Ba2RuInO6 (space group No. 225) / HSEsol (remark: not the ground state; without LO-TO splitting) / ω_max(Γ) 811 cm-1